We ran r2SCAN+rVV10 on a surface Ir atom (bonded to 9 Ir, and to O of the adsorbate; level with the adsorbate-free surface's top heavy atom; one of 2 alike) beside intact adsorbed hexafluoroacetylacetone (enol) on bare Ir(111) (coverage 0.98 per nm²) and found that its d$_{min}$(Ir–Ir) is 2.66 Å, its Ir-Ir bond length (max) is 2.78 Å and its substrate–adsorbate bond distance d(Ir–O) is 2.43 Å.